{"formula": "CoCu2Al4", "sg": "C2/m", "xc": "HISS", "average volume per atom [Å^3/atom]": 13}
{"formula": "Zr4Se2TeS5", "sg": "Cm", "xc": "LDA", "average volume per atom [Å^3/atom]": 23}
{"formula": "ScPt6Ag", "sg": "P4/mmm", "xc": "HSE06", "average volume per atom [Å^3/atom]": 16}
{"formula": "MgPd5", "sg": "R32", "xc": "EAM (force field)", "average volume per atom [Å^3/atom]": 16}
{"formula": "PdAu", "sg": "R-3m", "case": "-3% biaxial strain in the (11-20) plane", "xc": "PET-OMAD-S (machine-learned potential)", "average volume per atom [Å^3/atom]": 15}
{"formula": "BeCd2Se2Te", "sg": "P3m1", "xc": "HSE06", "average volume per atom [Å^3/atom]": 27}
{"formula": "HfRhPb", "sg": "Pnma", "xc": "r2SCAN", "average volume per atom [Å^3/atom]": 20}
{"formula": "Mn6NiAs2", "sg": "P-62m", "xc": "HISS", "remark": "doubtful", "average volume per atom [Å^3/atom]": 18}